DFT results

## clean Ru(0001), surface Ru atom (bonded to 9 Ru, and to C of the adsorbate; 0.1 Å above the adsorbate-free surface's top heavy atom; one of 3 alike) beside intact adsorbed CF, surface coverage 0.99 nm⁻²
r2SCAN on r2SCAN+rVV10 geometries results
ground-state partial charge on Ru from Bader analysis: 0.10 e
Bader charge on Ru in the core-hole state, including the charge of the hole: -0.21 e